Q: What does DFT-r2SCAN give for scandium zirconium manganese boride (ScZrMnB$_{6}$) in Pbam, No. 55?
A: The bulk modulus K is 239 GPa.

Q: What does DFT-r2SCAN give for BaHg$_{2}$(AsO$_{4}$)$_{2}$ in P$\bar{1}$, No. 2?
A: The bulk modulus K is 60 GPa.

Q: What does DFT-r2SCAN give for nickel cobalt selenide (NiCoSe$_{4}$) in P2/m, No. 10?
A: The bulk modulus K is 87 GPa.

Task: estimate the r2SCAN+U result for lutetium copper oxide (Lu$_{2}$Cu$_{2}$O$_{7}$) in Fd$\bar{3}$m, No. 227.
Answer: bulk modulus K 191 GPa

Task: estimate the DFT-r2SCAN result for vanadium nickel boride (VNiB) in F$\bar{4}$3m, No. 216.
Answer: bulk modulus K 228 GPa

Q: What does DFT-r2SCAN give for niobium silicide (Nb$_{2}$Si) in I4/mcm, No. 140?
A: The bulk modulus K is 200 GPa.

Q: What does DFT-r2SCAN give for Ba2Ag(PO4)2 in P21/c?
A: The bulk modulus K is 46 GPa.

Task: estimate the r2SCAN+U result for rutile-type iron difluoride.
Answer: bulk modulus K 108 GPa
Measurements on it find a bulk modulus of 100 GPa.